Computed values

Calculations on Zr_{Ga}–Ca_{Ga} in monoclinic gallium sesquioxide with hybrid DFT (HSE06) yield a pair binding energy (isolated defects minus complex) for Fermi level at the host's own trapped hole's level of 0.06 eV, a pair binding energy (isolated defects minus complex) for E_F at midgap of 0.55 eV, a pair binding energy (isolated defects minus complex) for E_F at the CBM of 0.55 eV and a pair binding energy (isolated defects minus complex) for neutral pair from neutral constituents of 3.97 eV.